DFT results

We ran DFT-PBEsol on MoW₃O₆ (R3, #146) and found that its bulk modulus B is 311 GPa.
We ran DFT-r2SCAN on In2SnGeS4 (P2/m) and found that its bulk modulus B is 64 GPa.
When Sr₂SCl₂ (R3̄m, #166) is calculated with vdW-DF-cx, the bulk modulus B is 19 GPa.
We ran DFT (LDA) on InBPAs (P3m1, #156) and found that its bulk modulus B is 89 GPa.